Simulation summary

CuLa2Si3 (P-6m2), at the lattice parameters of La2AgSi3 by PBEsol (remark: doubtful) -> D(E) averaged from about 0.2 eV below to about 0.2 eV above EF 0.625 states/eV per atom